Simulation summary

rhombohedral Ba2In2Te3 [R-3m] by r2SCAN+rVV10 -> mass density 5.53 g cm⁻³, E_hull (compound itself excluded from the hull) 44 meV/atom, E_coh 3.75 eV/atom
cubic BaO6PtTaTl [F-43m] by r2SCAN -> mass density 10.30 g cm⁻³, E_hull (compound itself excluded from the hull) 139 meV/atom, E_coh 5.48 eV/atom
Ba2Sr2Ni8V7SiO32 [P1] by r2SCAN+U -> mass density 4.87 g cm⁻³, E_hull (compound itself excluded from the hull) 19 meV/atom
tetragonal BeCu2GeSe4 [I-4] by r2SCAN+rVV10 -> mass density 5.45 g cm⁻³, E_hull (compound itself excluded from the hull) 7 meV/atom, E_coh 3.83 eV/atom
trigonal MnNi2Pt3 [P-3m1] by r2SCAN -> mass density 15.14 g cm⁻³, E_hull (compound itself excluded from the hull) 47 meV/atom, E_coh 5.24 eV/atom, electronic density of states at the Fermi level N(E_F) 0.52 per eV per atom
hexagonal AlSb [P63mc] by r2SCAN -> mass density 4.19 g cm⁻³, E_hull (compound itself excluded from the hull) -268 meV/atom, E_coh 3.34 eV/atom [expt.: AlSb (F-43m): density = 4.26 g/cm³ (300 K), cohesive energy = 3.38 eV per atom (heats of formation)]
tetragonal Sn3Ti [P42/mnm] by PBEsol -> mass density 6.90 g cm⁻³, E_hull (compound itself excluded from the hull) 31 meV/atom, electronic density of states at the Fermi level N(E_F) 0.36 per eV per atom
tetragonal MgTe3Tl4 [I4/mcm] by r2SCAN+rVV10 -> mass density 8.37 g cm⁻³, E_coh 2.79 eV/atom, electronic density of states at the Fermi level N(E_F) 0.007 per eV per atom
calcite-type BGaO3 by r2SCAN -> mass density 4.98 g cm⁻³, E_coh 5.85 eV/atom
cubic Ag2F6SSc2 [Fd-3m] by r2SCAN -> mass density 4.42 g cm⁻³, E_hull (compound itself excluded from the hull) 79 meV/atom, E_coh 5.04 eV/atom
tetragonal AsGdO4 [I41/a] by r2SCAN -> mass density 6.80 g cm⁻³, E_hull (compound itself excluded from the hull) -196 meV/atom, E_coh 5.61 eV/atom
tetragonal Ba16O48PtSr7U8 [I4/mmm] by HSE06 -> mass density 6.71 g cm⁻³, E_hull (compound itself excluded from the hull) 81 meV/atom
tetragonal Hf2InOs4Ta [P4/mmm] by r2SCAN -> mass density 17.63 g cm⁻³, E_hull (compound itself excluded from the hull) 54 meV/atom, E_coh 7.39 eV/atom, electronic density of states at the Fermi level N(E_F) 0.04 per eV per atom
rhombohedral AlI3Mn [R-3] by r2SCAN+U+rVV10 -> mass density 4.29 g cm⁻³, E_hull (compound itself excluded from the hull) 299 meV/atom
monoclinic CLaO7Re [P21] by r2SCAN+rVV10 -> mass density 5.04 g cm⁻³, E_hull (compound itself excluded from the hull) -49 meV/atom, E_coh 6.29 eV/atom
orthorhombic Al5Ga2N6O2Rb [Cmc21] by r2SCAN+rVV10 -> mass density 4.24 g cm⁻³, E_hull (compound itself excluded from the hull) 63 meV/atom, E_coh 5.42 eV/atom
trigonal B7Be3N7Te3 [P-3] by r2SCAN -> mass density 3.48 g cm⁻³, E_coh 5.82 eV/atom
gamma′-AlNi3 [Pm-3m] by r2SCAN -> mass density 7.69 g cm⁻³, E_hull (compound itself excluded from the hull) -34 meV/atom, E_coh 4.81 eV/atom, electronic density of states at the Fermi level N(E_F) 0.51 per eV per atom [expt.: density = 7.5 g/cm³, cohesive energy = 4.62 eV per atom (L1_2)]
monoclinic GeHg10S8Se4Tc [Pc] by r2SCAN+rVV10 -> mass density 7.45 g cm⁻³, E_hull (compound itself excluded from the hull) 182 meV/atom, E_coh 2.36 eV/atom
beta-SeSn [Cmcm] by r2SCAN+rVV10 -> mass density 6.21 g cm⁻³, E_hull (compound itself excluded from the hull) 20 meV/atom, E_coh 3.54 eV/atom [expt.: SeSn (Pnma): cohesive energy = 619 kJ/mol (heats of formation); SeSn (orthorhombic, Pnma): density = 6.19 g/cm³]
trigonal BeGa5Mg3 [P321] by r2SCAN -> mass density 4.61 g cm⁻³, E_coh 2.66 eV/atom, electronic density of states at the Fermi level N(E_F) 0.175 per eV per atom
orthorhombic AlAu6Ta2 [Fmmm] by r2SCAN -> mass density 16.98 g cm⁻³, E_hull (compound itself excluded from the hull) 74 meV/atom, E_coh 4.56 eV/atom, electronic density of states at the Fermi level N(E_F) 0.36 per eV per atom
orthorhombic BInNb2 [Cmcm] by r2SCAN -> mass density 7.90 g cm⁻³, E_hull (compound itself excluded from the hull) 182 meV/atom, E_coh 5.68 eV/atom, electronic density of states at the Fermi level N(E_F) 0.40 per eV per atom
Ba3IrO6 [P21/c] by r2SCAN -> mass density 6.91 g cm⁻³, E_hull (compound itself excluded from the hull) -8 meV/atom, E_coh 5.25 eV/atom
monoclinic Au4NiPd4Ta [C2/m] by r2SCAN -> mass density 15.34 g cm⁻³, E_hull (compound itself excluded from the hull) 47 meV/atom, E_coh 4.48 eV/atom, electronic density of states at the Fermi level N(E_F) 0.42 per eV per atom
hexagonal Cr4N5Zr [P63/mmc] by r2SCAN -> mass density 6.43 g cm⁻³, E_hull (compound itself excluded from the hull) 50 meV/atom, E_coh 5.39 eV/atom, electronic density of states at the Fermi level N(E_F) 0.00 per eV per atom
cubic Fe7Si [Pm-3] by r2SCAN -> mass density 7.37 g cm⁻³, E_coh 4.71 eV/atom, electronic density of states at the Fermi level N(E_F) 0.636 per eV per atom [expt.: Fe7Si (phase not stated): density = 7.49 g/cm³ (initial density of shock-wave samples)]
SrIn2Pb4 [P-1] by r2SCAN -> mass density 8.87 g cm⁻³, E_hull (compound itself excluded from the hull) 66 meV/atom, E_coh 2.76 eV/atom, electronic density of states at the Fermi level N(E_F) 0.45 per eV per atom
cubic Ba16OTe15 [Im-3m] by r2SCAN+rVV10 -> mass density 5.13 g cm⁻³, E_hull (compound itself excluded from the hull) 69 meV/atom, E_coh 4.47 eV/atom
tetragonal Ni30OsSi9 [I4/m] by r2SCAN -> mass density 8.69 g cm⁻³, E_hull (compound itself excluded from the hull) 37 meV/atom, E_coh 5.10 eV/atom, electronic density of states at the Fermi level N(E_F) 0.49 per eV per atom
rhombohedral Fe6Mn6O32Zn11 [R32] by r2SCAN+U -> mass density 5.42 g cm⁻³, E_hull (compound itself excluded from the hull) 17 meV/atom
trigonal Bi6FeGe4Te18Tl [P-3m1] by r2SCAN+rVV10 -> mass density 6.41 g cm⁻³, E_hull (compound itself excluded from the hull) 67 meV/atom, E_coh 2.93 eV/atom, electronic density of states at the Fermi level N(E_F) 0.22 per eV per atom